Simulation summary

(001) Sc6InS4 surface in Cmcm, Sc termination above S and, on the other side, S termination above Sc; r2SCAN; surface energy γ̄ (mean of top and bottom surfaces) 1.22 J m⁻²; mean direction-averaged surface stress (tensile positive) 0.5 N/m
(11-1) TeSe surface in P1, a half-occupied layer of Se termination above Te, Te, Se and Se and, on the other side, a half-occupied layer of Se termination above Te; r²SCAN+rVV10; surface energy γ̄ (mean of top and bottom surfaces) 0.30 J m⁻²; mean direction-averaged surface stress (tensile positive) 0.4 N/m
(101) potassium pentafluoroaluminate surface in P4/mmm, 2 F termination above KAl and, on the other side, KF termination above 2 F; r2SCAN; surface energy γ̄ (mean of top and bottom surfaces) 0.42 J m⁻²; occupied surface-state energy relative to the VBM 0.41 eV; mean direction-averaged surface stress (tensile positive) 0.2 N/m
(0001) La3ZnN surface in R-3c, La3Zn termination above N and, on the other side, N termination above La3Zn; r²SCAN+rVV10; surface energy γ̄ (mean of top and bottom surfaces) 1.18 J m⁻²; mean direction-averaged surface stress (tensile positive) 0.7 N/m